DFT results

Within RPBE, the (001) surface of Sr2InAl3 [Cm] is found to have a nitrogen adsorption energy calculated with the RPBE functional of -0.98 eV.
Within the RPA on formation and cohesion (on r2SCAN's orbitals), In3Te4 [R-3m] is found to have an atomisation energy per atom within the random phase approximation (RPA) of 2.69 eV per atom.
Ca24Ru5WO36 [P-1] was studied in r²SCAN, where its average volume per atom equals 13 Å³ per atom.
The (112) face of YNiO3 [Pnma] was studied in r²SCAN, where its surface formation energy equals 1.5 J m-2.
Within r²SCAN, Sr16Al24SbO48Se3 [F-43m] is found to have a ΔHf of -3.2 eV per atom.
The point defect F_i in Ag2ZnSiTe4 [I-4] was studied in the study of a defect in DD-RSH-CAM (with r2SCAN+rVV10's lattice and size correction), where its donor ionisation energy EC − ED calculated with DD-RSH-CAM equals 1.36 eV, its EA − E_VBM of the defect (DD-RSH-CAM) equals 0.59 eV and its DD-RSH-CAM depth of the defect's deepest level from the nearer band edge equals 0.59 eV.
Within r2SCAN+rVV10, YMoB4 [Pbam] is found to have a net magnetic moment μ of 0.0 μB per atom.
MgC2 [P42/mnm] was studied in HSE, where its computed minimum direct energy gap equals 4.01 eV, its density equals 2.10 g/cc and its signed distance to the hull of all other phases (positive above) equals 408 meV/atom. Measurements on MgC2 (P42/mnm) find a density of 2.07 g/cm³ (tetragonal).
Within GGA-PBEsol, the (110) surface of ZrNi4Sn [F-43m] (no spin) is found to have a surface formation energy of 1.9 J m-2.
PbCd12Zn3Se16 [I-43m] was studied in r2SCAN+rVV10, where its shear modulus G equals 13 GPa and its Young's modulus of elasticity equals 37 GPa.
Within r2SCAN+rVV10, the (001) face of NbNiSi [Pnma] (treated as non-magnetic) is found to have a work function Φ of 4.2 eV.
Ba8W7N24S [P1] was studied in HSE, where its average volume per atom equals 17 Å³ per atom.
Within r²SCAN, CsY2CuS4 [Cmcm] is found to have an average volume per atom of 24 Å³ per atom.
FePt5 [Cmmm] was studied in r²SCAN, where its K0 equals 253 GPa.
The (10-1) face of V3CrC [C2/m] (treated as non-magnetic) was studied in r²SCAN, where its surface formation energy equals 2.8 J m-2.
Within GGA-PBEsol, the (310) face of V5Se4 [I4/m] is found to have a work function Φ of 4.0 eV.
Within HSE, Ga2Ge2O7 [P2_1/c] is found to have a computed Eg of 4.5 eV.
Within HSE, Zn2BeO3 [Imm2] is found to have an average volume per atom of 10 Å³ per atom.
Within r2SCAN+rVV10, the (21-2) surface of C2SO4F4 [P21/c] is found to have a surface formation energy of 0.1 J m-2.
Bi8Al16TeSe31 [P1] was studied in HSEsol, where its net magnetic moment μ equals 0.0 μB per atom.
The (010) face of Sr2CrMoO6 [C2/m] was studied in r2SCAN+U, where its adsorption energy of CO at a cation site equals -1.16 eV.
orthorhombic PdSe2 was studied in r2SCAN+rVV10, where its exfoliation energy normalised by in-plane area equals 26.6 meV/Å^2 and its exfoliation energy excluding the vdW contribution equals 9.44 meV/Å^2.
Within r²SCAN, Mg3MoO6 [R3] is found to have a ΔHf of -2.7 eV per atom.
Within r²SCAN, the (100) face of Nb5Mo5Si6 [Cm] is found to have a surface formation energy of 2.6 J m-2.